VOBr2 (space group Immm)
functional: DFT-LDA
net magnetization: 0.25 Bohr magnetons per atom

TiMo2NbS8 (space group Imm2), neutral sulfur vacancy (site 3 of 4), 24-atom cell, from the pure elements
functional: HSE06+D3(BJ)
remark: doubtful: it includes the strain energy of another functional's geometry
energy of formation: 4.11 eV

HfW2TiO8 (space group Cmm2), H substituting for O (site 1 of 4), 12.5% H
functional: r2SCAN meta-GGA
density of states within about 0.4 eV of the Fermi energy: 0.367 states/eV per atom

Ba2Zn2Al (space group C2/m)
functional: vdW-DF2
remark: doubtful: it includes the strain energy of another functional's geometry
E_f: -0.29 eV/atom

Zr5Sn3S (space group P63/mcm), neutral tin self-interstitial, 36-atom cell, from the pure elements
functional: PET-MAD-S 1.6 (machine-learned potential)
energy of formation: 5.21 eV

InGa2AlSb4 (space group P-4m2), neutral gallium vacancy, 32-atom cell
functional: r2SCAN50
computed widest DOS gap near the Fermi level EF: 1.025 eV
computed gap between the highest occupied and lowest unoccupied levels: 0.000 eV

NaCl-type MgSe, manganese replacing magnesium, 1 in 27
functional: MS1
net spin magnetisation per cell: 5 μB
maximum atom-resolved spin moment: 4.455 μB

BaHfAu2Ga2 (space group P-6m2)
functional: DFT (PBEsol)
V/N: 22.2 Å³/atom

SiC, P substituting for Si in a sheet, 6.25% P
functional: SCAN
electron affinity (EA): 2.65 eV

Ca2SnS3O (space group Pmc21)
functional: DFT (PBEsol)
CBM effective mass: 0.29 m_0

SnS (space group P21/m)
functional: mBEEF
median of the energy distribution of optical transitions: 2.808 eV

(10-10) MgYZn surface (space group P-62m), 6.4 Å film
functional: r2SCAN meta-GGA
mean distance to the closest neighbouring atom: 2.855 Å
film thickness measured between the outermost atomic centers: 4.960 Å
minimum interatomic distance: 2.744 Å

MnFe7Pt3Ni3 (space group P4mm)
functional: DFT (PBEsol)
density of states within about 0.4 eV of the Fermi energy: 0.967 states/eV per atom
electron spin polarization in an energy window around EF: -27.82 %
maximum atom-resolved spin moment: 2.840 μB

Zn7SSe6 (space group Imm2), neutral zinc self-interstitial, 28-atom cell, from the pure elements
functional: SOGGA
energy of formation: 2.77 eV

In3GaAl4N8 (space group P-4), neutral nitrogen vacancy (next to 2 Al, 1 Ga and 1 In), 32-atom cell
functional: DFT (PBEsol)
computed widest DOS gap near the Fermi level EF: 1.810 eV
computed gap between the highest occupied and lowest unoccupied levels: 0.000 eV

(101) SrCuAsF surface (space group P4/nmm), 11.0 Å film
functional: MS1
density of states within about 0.2 eV of the Fermi energy: 0.387 states/eV per atom

(110) Ti3WNi2 surface (space group P4/mmm), 6.6 Å film
functional: DFT (PBEsol)
density of states within about 0.2 eV of the Fermi energy: 1.365 states/eV per atom

RbKSe5 (space group Cm)
functional: DFT-LDA
remark: doubtful: it includes the strain energy of another functional's geometry
E_f: -0.63 eV/atom

Ga3AlN2P2 (space group R3m), C substituting for N (next to 4 Ga), 25% C
functional: r2SCAN+SOC
density of states within about 0.4 eV of the Fermi energy: 0.144 states/eV per atom

(101) CuAl2Se4 surface (space group I-42m), 9.5 Å film
functional: r2SCAN+SOC
density of states within about 0.2 eV of the Fermi energy: 0.745 states/eV per atom

ZrNbSe4, Bi substituting for Zr in a sheet, 1 in 6
functional: r2SCAN meta-GGA
energy of substitution: 3.96 eV

SrPb2O2Cl2 (space group C2/m)
functional: DFT-LDA
remark: doubtful: it includes the strain energy of another functional's geometry
E_f: -1.90 eV/atom

InGeTe (space group R-3m), 2D sheet, 1 layer
functional: r2SCAN+D3(BJ)
computed energy band gap: 0.41 eV

(010) Ag2CdGeSeTe3 surface (space group Cm), 13.3 Å film
functional: DFT (PBEsol)
computed energy band gap: 0.52 eV